First-principles data

- 2H-tungsten diselenide, v_Se–O_Se complex, 2H structure, cell fixed at measured values, net charge 0, local symmetry C_3v: HSE average distance between the defect O atom and 3 neighboring W atoms 2.039 Å